Simulation summary

aqueous GeH2(SiH3)-SiH3 + HF reaction (Ge–Si cleavage, SiGe cluster model), reactants plus 4 explicit H2O, etchant conc. 1 M, direct non-adduct route / ωB97M-V/SMD//B3LYP-D4 (remark: this method missed its lab check) / electronic energy of the reactant complex relative to the separated reactants: -21.7 kJ/mol / electronic energy of the transition state relative to the separated reactants (Ge-F forms, Ge-Si breaks and 4 H transfers): 130.8 kJ/mol / electronic energy of the product complex relative to the separated reactants: -29.3 kJ/mol
the aqueous oxidation of the Si-Ge bond of SiH2(GeH3)-GeH3 (a cluster model of SiGe) by H2O2, 1 further explicit water, etchant at 1 mol/L, one-step oxidation / ωB97M-V/SMD//B3LYP-D4 (remark: this method missed its lab check) / electronic energy of the reactant complex relative to the separated reactants: -18.9 kJ/mol / electronic energy of the transition state relative to the separated reactants (Si-O forms, Ge-O forms, Si-Ge breaks and O-O breaks): 92.4 kJ/mol / electronic energy of the product complex relative to the separated reactants: -447.2 kJ/mol
H3O⁺-mediated Si–O bond hydrolysis in Si(OSiH3)(OH)2–OSiH3 (SiO2 cluster model) in aqueous solution, microsolvated by 6 extra waters, 1 mol/L etchant, associative route / ωB97M-V/SMD//B3LYP-D4 (remark: this method missed its lab check; probably too high, as the hydronium must stay beside the bond) / electronic energy of the reactant complex relative to the separated reactants: -53.4 kJ/mol / electronic energy of the first transition state relative to the separated reactants (Si-O forms): 0.1 kJ/mol / electronic energy of the first intermediate relative to the separated reactants (adduct): -9.6 kJ/mol / electronic energy of the second transition state relative to the separated reactants (H transfer): 4.4 kJ/mol / electronic energy of the second intermediate relative to the separated reactants (adduct): -2.1 kJ/mol / electronic energy of the third transition state relative to the separated reactants (Si-O breaks and H transfer): 12.0 kJ/mol
aqueous reaction SiF3-NHSiH3 + F⁻ (Si–N cleavage, SiN_x cluster model), microsolvated by 6 extra waters, 1 mol/L etchant, associative route / ωB97M-V/SMD//B3LYP-D4 (remark: this method missed its lab check) / electronic energy of the reactant complex relative to the separated reactants: -40.3 kJ/mol / electronic energy of the first transition state relative to the separated reactants (Si-F forms): -30.7 kJ/mol / electronic energy of the first intermediate relative to the separated reactants (adduct): -100.8 kJ/mol / electronic energy of the second transition state relative to the separated reactants (Si-O forms): -71.1 kJ/mol / electronic energy of the second intermediate relative to the separated reactants (adduct): -80.5 kJ/mol / electronic energy of the third transition state relative to the separated reactants (H transfer): -61.9 kJ/mol
aqueous cleavage of the Ge-O bond of Ge(GeH3)(OH)2-OGeH3 (a cluster model of germanium's native oxide) by HF with H3O⁺, microsolvated by 3 additional H2O, c(preassociated etchant) = 1 mol/L, associative path / ωB97M-V/SMD//B3LYP-D4 (remark: this method missed its lab check) / electronic energy of the reactant complex relative to the separated reactants: -61.2 kJ/mol / electronic energy of the first transition state relative to the separated reactants (Ge-F forms and H transfer): -44.5 kJ/mol / electronic energy of the first intermediate relative to the separated reactants (adduct): -78.8 kJ/mol / electronic energy of the second transition state relative to the separated reactants (H transfer): -60.1 kJ/mol / electronic energy of the second intermediate relative to the separated reactants (adduct): -78.9 kJ/mol / electronic energy of the third transition state relative to the separated reactants (Ge-O breaks): -55.3 kJ/mol
aqueous TaO(OH)2-OTaO(OH)2 + HF reaction (Ta–O cleavage, Ta2O5 cluster model), 1 explicit waters added, 1 mol/L etchant, incoming group attaches to the metal first / ωB97M-V/SMD//B3LYP-D4 (remark: this method missed its lab check; includes the metal's uptake of water; the metal may hold too few waters; forms with a further bridge, which can be much lower, were left out) / electronic energy of the reactant complex relative to the separated reactants: -56.2 kJ/mol / electronic energy of the first transition state relative to the separated reactants (Ta-F forms and H transfer): -47.3 kJ/mol / electronic energy of the intermediate relative to the separated reactants (with the bond whole and a new group other than water on the metal): -130.5 kJ/mol / electronic energy of the second transition state relative to the separated reactants (Ta-O breaks): -66.0 kJ/mol / electronic energy of the product complex relative to the separated reactants: -76.7 kJ/mol
water attack on cluster-modeled CdS (Cd(OH)(H2O)2-SH) with Cd-S bond rupture in aqueous solution, hydrolysis in pure water, 3 additional explicit water molecules / ωB97M-V/SMD//B3LYP-D4 (remark: this method missed its lab check; includes the metal's uptake of water; the metal may hold too few waters) / electronic energy of the reactant complex relative to the separated reactants: -77.5 kJ/mol / electronic energy of the transition state relative to the separated reactants (Cd-S breaks): -5.7 kJ/mol / electronic energy of the product complex relative to the separated reactants: -5.6 kJ/mol
the aqueous cleavage of the Si-H bond of Si(CH3)3-H (a cluster model of hydrogen-rich SiC or SiCO) by OH⁻, 3 further explicit waters, etchant at 1 mol/L, associative path / ωB97M-V/SMD//B3LYP-D4 (remark: this method missed its lab check) / electronic energy of the reactant complex relative to the separated reactants: -19.0 kJ/mol / electronic energy of the first transition state relative to the separated reactants (Si-O forms): 28.5 kJ/mol / electronic energy of the first intermediate relative to the separated reactants (adduct): 18.1 kJ/mol / electronic energy of the second transition state relative to the separated reactants (Si-H breaks): 31.9 kJ/mol / electronic energy of the second intermediate relative to the separated reactants (with the bond broken and a new group on the center): -22.6 kJ/mol / electronic energy of the third transition state relative to the separated reactants (H transfer): -10.3 kJ/mol
the aqueous cleavage of the Ge-O bond of Ge(OH)F2-OSiH3 (a cluster model of SiGe's oxide) by F⁻, 3 further explicit waters, etchant at 1 mol/L, associative path / ωB97M-V/SMD//B3LYP-D4 (remark: this method missed its lab check) / electronic energy of the reactant complex relative to the separated reactants: -53.9 kJ/mol / electronic energy of the first transition state relative to the separated reactants (Ge-O forms): -54.9 kJ/mol / electronic energy of the first intermediate relative to the separated reactants (adduct): -90.3 kJ/mol / electronic energy of the second transition state relative to the separated reactants (H transfer): -83.3 kJ/mol / electronic energy of the second intermediate relative to the separated reactants (adduct): -106.5 kJ/mol / electronic energy of the third transition state relative to the separated reactants (Ge-F forms and H transfer): -73.8 kJ/mol
the aqueous cleavage of the Si-O bond of Si(C(CH3)3)(CH3)2-OSiH3 (a cluster model of a silylated oxide or low-k film) by water (helped by H3PO4), 3 further explicit waters, etchant at 1 mol/L, direct path with no adduct / ωB97M-V/SMD//B3LYP-D4 (remark: this method missed its lab check) / electronic energy of the reactant complex relative to the separated reactants: -40.9 kJ/mol / electronic energy of the transition state relative to the separated reactants (Si-O forms, Si-O breaks and 2 H transfers): 52.4 kJ/mol / electronic energy of the product complex relative to the separated reactants: -23.0 kJ/mol